Calculated properties

(101)-oriented alpha-cristobalite SiO2 with 4.9 Q3 Si-OH surface sites per nm², band of the O-H stretch of OH bonded to Si (one mode per cell) at the reacting site before the step O-SiMe3* + ZrCl4 → O-ZrCl3* + SiMe3Cl (earlier: SiMe3(NMe2) binds at O-H and loses NMe2 as HNMe2), cell area 1.6 nm²
functional: GGA-PBEsol
remark: not checked against measurements
infrared intensity (per cell, field normal to the surface): 32 km/mol

H atom in an interstitial position near the boundary between monoclinic HfO2(001) and amorphous SiO2, host a-SiO2, depth from interface 2: 0.2 Å, bonded neighbors: 1 O at q = +2, 1 Hf and 1 Si at q = -1
functional: HSE
remark: one site in one model
net spin moment (charge state +1): 0.00 μB
length of the H atom's shortest bond, to O (charge state +1): 1.030 Å
intrinsic atomic orbital (IAO) charge of the H atom (charge state +1): 0.37 e

*OC(O)CHC(O)O → *OC(O)CC(O)O + *H over Pt(111)
functional: harmonic transition-state theory on RPBE//rev-vdW-DF2
log10 of the forward rate constant in s⁻¹ (200 °C): 7.9
log10 of the forward rate constant in s⁻¹ (300 °C): 8.9
log10 of the forward rate constant in s⁻¹ (400 °C): 9.6
log10 of the backward rate constant in s⁻¹ (300 °C, per site at unit coverages): 6.8

a-In-Zn-O (cation ratio In:Zn = 5:1), In atom (bonded to 5 O at 2.09 to 2.22 Å) (the higher in coupling of 2 such), pristine, quenched model 6
functional: r²SCAN
remark: such values missed their lab check, which had only other elements; a learned potential made the glass
quadrupole coupling C_Q of ¹¹⁵In: 241 MHz
field-gradient asymmetry η: 0.25

slab model of the monoclinic Hf0.5Zr0.5O2 (011) surface (P21/c, free-standing, 8 cation layers), cations ordered in alternating Hf and Zr planes, 3 HCl per surface, in-plane cell area 38 Å²
functional: r²SCAN+rVV10
remark: not checked against measurements; some molecules are loosely bound and turn easily; sensitive to the arrangement of H
mean bond length of Cl bound to 1 cation (at the face with the higher vacuum level): 2.41 Å
mean Bader charge of Cl bound to 1 cation (at the face with the higher vacuum level): -0.64 e
mean Bader charge of ClH bound to no cations (at the face with the higher vacuum level): -0.02 e
mean bond length of O bound to 3 cations (at the face with the higher vacuum level): 2.08 Å
mean Bader charge of O bound to 3 cations (at the face with the higher vacuum level): -1.30 e
mean bond length of OH bound to 2 cations (at the face with the higher vacuum level): 2.11 Å

I41/amd TiO2 (anatase) as a freestanding (101) slab 6 cation layers thick, (2×1) slab cell, clean, 1 Be-for-Ti substitution and 1 V_O per 39 Å² surface unit cell, dopants at the slab centre
functional: PBEsol on r²SCAN+rVV10 geometries
remark: not checked against measurements
solution energy (taking up wurtzite BeO and giving off rutile TiO2): 2.170 eV per Be
magnitude of the change on doping in the vacuum-level step: 0.18 eV

thermal ALD of Ir on Ir(100) using Ir(acac)3 and Si2H6, doses: 10 Pa for 2 s then 100 Pa for 10 s, with 5 s purges, acac: acetylacetonate
functional: a mean-field microkinetic model on optB88-vdW//rev-vdW-DF2 (worse than guessing on published processes)
remark: this model missed its lab check; the model has no sink for the precursor's carbon, so any that stays limits growth; saturation is unsure, as dense layers rebuild the surface; no growth of Ir, with solid Ir3Si4 favoured; that may be false, as this functional puts deposition too far uphill
net Ir growth per cycle (400 °C): 0.00 atoms/nm²

wurtzite gallium(III) nitride in P63mc, B_Ga-S_N, charge +1, Cs symmetry, local vibrational mode: the 2nd highest of 8
functional: r²SCAN
harmonic wavenumber: 795 cm-1
harmonic wavenumber (¹⁰B in place of ¹¹B at the defect's B): 817 cm-1

the product complex of the gas-phase protolysis Ta((CH3)3CN)(N(CH3)2)3 + H2O2 → Ta((CH3)3CN)(N(CH3)2)2(OOH) + HN(CH3)2, singlet
functional: PBE0-D3(BJ)//ωB97X-D3(BJ)
remark: not checked against measurements
enthalpy at 298 K relative to the separated reactants: -118.5 kJ/mol

the gas-phase reaction MoOCl4 + Si(CH3)(OSiH3)3 → Mo(OSi(OSiH3)3)(CH3)Cl4, second reactant: a molecular model of a methyl; surface modeled: a low-k organosilicate
functional: ωB97X-D3(BJ)
remark: the new group bends back onto the metal, which a surface may not allow
Si-C distance (broken bond, in the product): 3.61 Å
Si-C Mayer bond order (broken bond, in the product): 0.00
Mo-C distance (new bond in the product): 2.12 Å
Mo-C Mayer bond order (new bond in the product): 1.08
Si-O distance (new bond in the product): 1.68 Å
Si-O Mayer bond order (new bond in the product): 0.89

gaseous IrCl, name: iridium monochloride
functional: G0W0@ωB97X-D3(BJ)//ωB97X-D3(BJ)
remark: not checked against measurements
binding energy of occupied level 7 (counted from the highest, with levels of like energy grouped): 10.2 eV
binding energy of occupied level 8 (counted from the highest, with levels of like energy grouped): 10.8 eV
binding energy of occupied level 9 (counted from the highest, with levels of like energy grouped): 11.6 eV
binding energy of occupied level 10 (counted from the highest, with levels of like energy grouped): 12.1 eV
binding energy of occupied level 11 (counted from the highest, with levels of like energy grouped): 12.5 eV
binding energy of occupied level 12 (counted from the highest, with levels of like energy grouped): 12.7 eV

gaseous WO2H(OiPr), name: hydrido(isopropoxo)dioxotungsten
functional: CCSD(T)//ωB97X-D3(BJ)
remark: not checked against measurements
vertical ionization energy: 11.06 eV
adiabatic ionization energy: 10.55 eV
vertical electron affinity: 0.26 eV
adiabatic electron affinity: 1.12 eV
anion vertical detachment energy: 2.00 eV